orthorhombic BiLa3LuSb3 (No. 38) ((001)-plane biaxial strain: +1.5%, cell clamped out of plane) was studied in HSE06, where its calculated band gap equals 0.00 eV. trigonal Bi2ClITe2 (No. 156) was studied in DD-RSH-CAM, where its calculated band gap equals 1.48 eV. monoclinic FPS3 (No. 7) was studied in LDA, where its calculated band gap equals 2.13 eV. monoclinic Cl4GeRb2 (No. 12) (in the Rb2SnCl4 lattice) was studied in RS-DDH, where its calculated band gap equals 4.61 eV.